| compound | space group | system | functional | result |
|---|---|---|---|---|
| 2H-ZnS | - | ε_biax = +2% in the (10-10) plane | DFT (PBEsol) | strain energy E_s 6.200 meV/atom; average of the two in-plane principal stresses (tension taken as positive) 2.710 GPa |
| InKCl3 | R3 | +1% biaxial strain parallel to (0001), zero out-of-plane strain | r2SCAN meta-GGA | strain energy E_s 0.935 meV/atom; average of the two in-plane principal stresses (tension taken as positive) 0.465 GPa |
| TiSiC2 | R3m | ε_biax = +1% in the (0001) plane | SevenNet-l3i5 (machine-learned potential) | strain energy E_s 2.455 meV/atom; average of the two in-plane principal stresses (tension taken as positive) 3.331 GPa |
| Ga6Se5S | P3m1 | +2.4% uniaxial strain along [1-100] | r2SCAN+D3(BJ) | strain energy E_s 4.059 meV/atom; uniaxial normal stress (compression negative) 2.246 GPa |
| Sn5PbSe6 | C2/m | +3.6% shear, axes [001] and [010] | SOGGA11 | strain energy E_s 4.003 meV/atom; shear stress 1.359 GPa |
| NbTaGa2Ba2O10 | P-1 | +2.4% biaxial strain parallel to (001), zero out-of-plane strain | PET-OMAD-S (machine-learned potential) | strain energy E_s 12.72 meV/atom; average of the two in-plane principal stresses (tension taken as positive) 5.790 GPa |
| 2H-SnS2 | P-3m1 | +1.6% biaxial strain in the (10-10) plane, other dimensions held | CHGNet 0.3.0+D3(BJ) (machine-learned potential) | strain energy E_s 2.656 meV/atom; average of the two in-plane principal stresses (tension taken as positive) 1.058 GPa |
| CrB-type YSi | - | -0.8% [100] uniaxial strain | PET-OMat-S (machine-learned potential) | strain energy E_s 0.485 meV/atom; uniaxial normal stress (compression negative) -0.887 GPa |
| WZnBa2O6 | Fm-3m | ε_biax = +2.4% in the (110) plane | r2SCAN meta-GGA | strain energy E_s 12.19 meV/atom; average of the two in-plane principal stresses (tension taken as positive) 5.838 GPa |
| RbCl2F | P4/mmm | +1% strain along the [100] axis, no transverse cell relaxation | SCAN | strain energy E_s 0.046 meV/atom; uniaxial normal stress (compression negative) 0.313 GPa |
| Al3GaN2P2 | P3m1 | +4.5% biaxial strain parallel to (0001), zero out-of-plane strain | vdW-DF2 | strain energy E_s 41.60 meV/atom; average of the two in-plane principal stresses (tension taken as positive) 8.213 GPa |
| Zn2La2PSbO2 | P4mm | +3% strain along the [100] axis, no transverse cell relaxation | PET-OMAD-S (machine-learned potential) | strain energy E_s 6.305 meV/atom; uniaxial normal stress (compression negative) 3.095 GPa |
| Fe2Al3Ga | C2 | +0.5% biaxial strain in the (001) plane | r2SCAN meta-GGA | strain energy E_s 0.661 meV/atom; average of the two in-plane principal stresses (tension taken as positive) 1.662 GPa |
| Mg2SeTe | R3m | -3.6% biaxial strain in the (0001) plane | PET-OMat-S (machine-learned potential) | strain energy E_s 17.57 meV/atom; average of the two in-plane principal stresses (tension taken as positive) -2.663 GPa |
| HgCdSTe | Pmm2 | ε_biax = +0.8% in the (001) plane | r2SCAN meta-GGA | strain energy E_s 0.483 meV/atom; average of the two in-plane principal stresses (tension taken as positive) 0.317 GPa |
| B2NP | Pmc21 | -3.6% biaxial strain parallel to (100), zero out-of-plane strain | GAM | strain energy E_s 48.50 meV/atom; average of the two in-plane principal stresses (tension taken as positive) -26.09 GPa |